Calculated properties

transition-state theory on r2SCAN+rVV10 run on glassy ZrSiO4, reaction Si-O + H2 → Si-H + H-O of one molecule with one Si-O bond, at one 1.67 Å bond selected for low product energy, attacked Si coordinated by 4 O, leaving O by 1 Si and 2 Zr, its other bonds at 98° and 105° to the breaking bond (remark: not checked against measurements; a learned potential made the glass; the search is unsure in glasses with a metal; no tunnelling or back reaction) finished: log₁₀ of the elementary-step rate constant in s⁻¹ once the molecule has reached the bond, at 400 °C = -2.0, log10 of the number of reactions per bond per second at 400 °C when equilibrated with the gas at 1 bar = -6.8, log₁₀ of the elementary-step rate constant in s⁻¹ once the molecule has reached the bond, at 900 °C = 3.8, log10 of the number of reactions per bond per second at 900 °C when equilibrated with the gas at 1 bar = -1.0
RPBE run on zinc(II) oxide (ZnO) (#186), wurtzite, (0001)[1-100] shear at a fixed hydrostatic pressure of 4 GPa, other stress components relaxed, stress and strain relative to the hydrostatic state (remark: not checked against measurements) finished: ideal shear strength (first maximum of the true stress) = 7.54 GPa, engineering shear strain γm corresponding to the stress maximum = 33.4 %
HSE06 ΔSCF run on m-HfO2(001) on a-SiO2, O atom (bonded to 2 Si at 1.59 to 1.60 Å with an angle of 155°; 2.5 Å from the defect's centre; 2.1 Å into the amorphous SiO2 from the interface) at interstitial H (charge -1; 4.1 Å into the amorphous SiO2 from the interface) in a stack (remark: atoms' shifts narrowly missed their lab check; one small model of the interface; includes this model's interface dipole) finished: O 1s core-electron binding energy (CEBE) minus its mean inside the monoclinic HfO2 without the defect = 0.95 eV
HSE run on diamond-cubic germanium, C–Ga defect pair (C_Ge–Ga_Ge), at the measured lattice, charge -1, C3v symmetry, local vibrational mode: the highest of 2, 2-fold degenerate finished: harmonic frequency calculated in the 64-atom host supercell with one k-point = 555 1/cm
r²SCAN run on B1 magnesia, Li substitutional on Mg, charge -1, atom: Mg with 6 O at 2.04 to 2.11 Å, 4.2 Å from the defect finished: ground-state partial charge on magnesium from Bader analysis = 1.66 e, Bader charge difference Δq of Mg (defective minus pristine crystal) = -0.01 e
HSE run on monoclinic hafnium dioxide, S–W defect pair (S_O–W_Hf), charge -1, spin 3/2, on the O site with 3 Hf at a mean 2.08 Å, about C1 symmetry, nucleus: S with 1 W at 2.29 Å and 2 Hf at 2.40 to 2.49 Å, part of the defect, 2.29 Å from the atom with the most spin finished: ³³S NQCC = -4.49 MHz, electric field gradient asymmetry parameter = 0.43, integrated spin magnetization in the atom's Voronoi volume = 0.079 electrons, atomic s spin population ρs (PAW sphere) = -0.003 electrons, PAW-sphere p spin population of the atom = -0.013 electrons, atomic d spin population ρd (PAW sphere) = 0.023 electrons
DD-PBE0 on HSE06 geometries run on wurtzite GaN (P63mc), Li on Ga's site next to S on N's site, charge +1, spin 1, about Cs symmetry, nucleus: Ga with 4 N at 1.94 to 1.95 Å, 3.53 Å from the atom with the most spin, mean of 2 alike (remark: the isotropic part lacks core polarization) finished: Fermi contact term for ⁶⁹Ga = -5.71 MHz, ⁶⁹Ga anisotropic hyperfine parameter b (A∥ = a + 2b) = 0.26 MHz
HSE run on cubic gallium(III) arsenide, C–vacancy defect pair (C_As–V_Ga), spin magnetic moments of 2 and 1 μB in charge states -2 and -3, respectively (remark: the pair isn't bound at some charges; such values missed their lab check) finished: relaxation energy in charge state -2, from the equilibrium geometry of charge state -3 = 0.14 eV, dimensionless Huang–Rhys coupling constant S for the defect relaxing in charge state -2 from its charge -3 geometry = 11, 1D effective phonon energy ħΩ, charge -2, -2/-3 CCD = 11 meV, relaxation energy in charge state -3, from the equilibrium geometry of charge state -2 = 0.23 eV, dimensionless Huang–Rhys coupling constant S for the defect relaxing in charge state -3 from its charge -2 geometry = 16, 1D effective phonon energy ħΩ, charge -3, -2/-3 CCD = 13 meV
r2SCAN-D4//ωB97X-D3(BJ) run on gas-phase dissociative electron attachment e⁻ + CoF(iPr-amd) → Co(iPr-amd)⁻ + F, iPr-amd: N,N'-diisopropylacetamidinato (remark: not checked against measurements; a ground state's spin is unsure) finished: 0 K thermochemical limit for the reaction = 5.02 eV
PBEsol ΔSCF on r2SCAN+rVV10 geometries run on bare Cu(111) surface, C atom (bonded to 3 H and C; one of 6 alike) of intact adsorbed 2,2,6,6-tetramethyl-3,5-heptanedione (enol), surface concentration Γ = 0.67 nm⁻² (remark: not checked against measurements) finished: core-level C 1s binding-energy shift (relative to C bonded to 3 H and C in gaseous Hthd, a mean over 6 such atoms, after adding the adsorbate-free surface's work function) = -0.88 eV
RPBE on r2SCAN geometries run on titanium (Ti) (#194), Ru dissolved (remark: the same calculation in r2SCAN missed its lab check) finished: equilibrium activation energy for diffusion by the interstitial mechanism, relative to its most stable site = 1.66 eV
RPBE run on Pd/Zn(0001) (single adatom, B step, triangular microfacet) (remark: the same calculation in r2SCAN+rVV10 missed its lab check on barriers; a lower route may have been missed; a lower site may have been missed; the adatom is metastable, as it's lower once it enters or rearranges the surface) finished: Ed on the upper terrace (hop mechanism) = 0.282 eV, E_hop for descent over the step (from the upper edge) = 0.736 eV, EES (hopping), descent saddle relative to terrace saddle = 0.454 eV, energy barrier for an adatom at the upper step edge to descend by exchange with a step-edge atom = 0.401 eV, Ehrlich–Schwöbel barrier via atomic exchange (saddle-point energy at the step minus that on the terrace) = 0.119 eV
r2SCAN+rVV10 run on (11-20) 180° domain wall in R3c LiNbO3, Y DW, biaxial strain ⊥ Ps: -1% finished: domain wall width 2ξ from a tanh fit = 2.5 Å
ωB97M-V/SMD//B3LYP-D4 with 12 explicit outer waters and a learned potential's vibrations run on aqueous conversion of [Ti(H3SiO4)2(OH)3(H2O)]⁻ (octahedral, singlet, ligand bound by 2 O, protonated at O ×6) to [TiO(H3SiO4)2(OH)]⁻ (tetrahedral, singlet, ligand bound by 2 O, protonated at O ×6), balanced by liquid water; ligand, in any protonation state: silicate (remark: not checked against measurements; unsure by about 10 kJ/mol) finished: change in standard Gibbs free energy at 25 °C = 2.0 kJ mol⁻¹
r²SCAN run on β-trisilicon tetranitride (#176), O–O defect pair (O_i–O_i), net magnetization 0 μB (q = -2), 1 μB (q = -3), metastable geometry for q = -2 (remark: a lower electronic state was found; one charge is never the lowest (negative U); the pair isn't bound at some charges; such values missed their lab check) finished: relaxation energy in charge state -2, from the equilibrium geometry of charge state -3 = 1.75 eV, dimensionless Huang–Rhys coupling constant S for the defect relaxing in charge state -2 from its charge -3 geometry = 29, 1D effective phonon energy ħΩ, charge -2, -2/-3 CCD = 56 meV, 1D effective phonon energy ħΩ, charge -3, -2/-3 CCD = 39 meV
r²SCAN run on non-crystalline In-Zn oxide of metal composition In:Zn = 5:1, O atom (bonded to 3 In; to 4 In without the defect; 3.59 Å from the defect) at interstitial H (charge -1; as a hydroxyl; nearest metals In at 2.6 Å, In at 2.7 Å, In at 2.7 Å, In at 3.0 Å and In at 3.1 Å) (remark: such values missed their lab check; a learned potential made the glass; it may ionize in a larger cell; metals trap two of the electrons, and in HSE06 such forms are almost never as stable as charge +1; includes a lasting rearrangement of the glass) finished: oxygen-17 quadrupolar coupling C_Q = 5.25 MHz, quadrupolar asymmetry parameter ηQ = 0.27